First-principles data

adatom of H on free-standing monolayer MoS2 (2H) under 2% biaxial tension by rev-vdW-DF2 (remark: not checked against measurements) → binding energy of the free neutral atom to the sheet (positive if bound) 0.87 eV